Calculated properties

HSE06 predicts that LaNbVO6 (C2) has a computed band gap Eg of 3.04 eV.

r2SCAN predicts that CdInO(AsO4) (C2/c) has a mean atomic volume of 13.4 Å3/atom.

r2SCAN gives HfZrGe (P-62m, no. 189) a density of states at the Fermi level of 0.43 per eV per atom.

r2SCAN gives ZrRu4Si2 (Pnma, no. 62) an electric field gradient Vzz at Zr of -6.73 ×10²¹ V/m², a Zr quadrupolar asymmetry parameter ηQ of 0.56, a Zr NQCC (absolute value) of 28.7 MHz and a highest pure quadrupole resonance frequency of zirconium of 8.15 MHz.

r2SCAN gives Ag5Ga4Sn (C2/m, no. 12) a N_4d(EF) of Ag in states/(eV·Ag atom) of 0.055, a N_4s(EF) of Ga in states/(eV·Ga atom) of 0.10, a N_4p(EF) of Ga in states/(eV·Ga atom) of 0.38, a N_5s(EF) of Sn in states/(eV·Sn atom) of 0.086 and a N_5p(EF) of Sn in states/(eV·Sn atom) of 0.29.

r2SCAN predicts that NbPd9Au2 (P4/mmm) has a mean atomic volume of 15.5 Å3/atom.

r2SCAN predicts that ZrMn2Ni9 (P4/mmm, no. 123) has a mean Bader effective charge QB of Zr of 1.56 e, a mean Bader effective charge QB of Mn of 0.69 e and a mean Bader effective charge QB of Ni of -0.33 e.

r2SCAN+rVV10 gives NH4Mg(HSO4)(SO4)·2H2O (P-1, no. 2) a n(N 2p) per atom summed over filled states of 4.2, a band center ε_2p − E_VBM of occupied N states of -6.55 eV, a n(H 1s) per atom summed over filled states of 0.4, a band center ε_1s − E_VBM of occupied H states of -6.87 eV, a n(S 3p) per atom summed over filled states of 1.2 and a band center ε_3p − E_VBM of occupied S states of -6.01 eV.